r2SCAN meta-GGA predicts that Ti2VPtN in P4/mmm (remark: metallic, and in good metals electrons carry most of the heat) has a K/G of 1.79, a longitudinal wave velocity of 6.51 km/s, a shear wave velocity of 3.68 km/s, a mean sound velocity vm of 4.10 km/s, a Debye temperature of 516 K and a κL,min of 1.4 W/(m·K).
r2SCAN meta-GGA gives MoNi5Zn4 in P4/mmm, No. 123 a real part of the dielectric function at 633 nm of -7.8 and an imaginary permittivity ε″ at 633 nm of 21.
r2SCAN+U+rVV10 predicts that CoSnF6·6H2O in P-1, No. 2 has a calculated energy band gap of 3.2 eV.
r2SCAN meta-GGA predicts that FeRh4Pt5 in Pmmm has an atomic volume of 14 A^3/atom.
r2SCAN meta-GGA gives CaTa3S6 in P6_3/mcm, No. 193 a stiffness matrix element C11 of 185 GPa, a stiffness matrix element C12 of 48.8 GPa, a stiffness matrix element C13 of 28.1 GPa, a stiffness matrix element C33 of 104 GPa and a stiffness matrix element C44 of 29.9 GPa.
r2SCAN+rVV10 predicts that Ba2ZnTe2F2 in P-4m2, No. 115 has a mh* (ab plane) of 0.68 m₀.
r2SCAN meta-GGA predicts that Ce5Cr2S12 in C2/m has a free-carrier plasma frequency of 0.18 eV, a root-mean-square Fermi velocity of 0.14 ×10⁵ m/s, a ρ0λ product of 253 ×10⁻¹⁶ Ω m², an ωp,min of 0.15 eV, a maximum Drude plasma frequency of 0.22 eV and a ρλ along the most favorable axis of 174 ×10⁻¹⁶ Ω m².
r2SCAN meta-GGA predicts that Ca5AgAu4 in P4/mmm, No. 123 has a NN Ca–Au separation of 3.10 Å and a NN Ca–Ag separation of 3.20 Å.